Computed values

When cleavage on the (0001) plane of S1 Zn1 (P63mc) (wurtzite phase, 2.34 Å gap between atomic planes at the cut, one surface ending in Zn, the other in S) is calculated with r²SCAN, the cleavage stress σ at an opening of 1.05 Å (unrelaxed) is 14.9 GPa, the cleavage stress σ at an opening of 1.4 Å (unrelaxed) is 12.0 GPa, the cleavage stress σ at an opening of 1.9 Å (unrelaxed) is 7.25 GPa, the cleavage stress σ at an opening of 2.6 Å (unrelaxed) is 3.39 GPa and the cleavage stress σ at an opening of 3.6 Å (unrelaxed) is 1.20 GPa.
When cleavage through a sheet of interstitial O in the (111) plane of Rh (Fm-3m) (4.0 O atoms/nm² (1 per 4 primitive surface cells), charge-neutral supercell, cleaved between atomic layers 2.19 Å apart) is calculated with r²SCAN (remark: r2SCAN probably overstates the clean faces' magnetism), the cleavage stress σ at an opening of 2.2 Å (unrelaxed) is 2.56 GPa.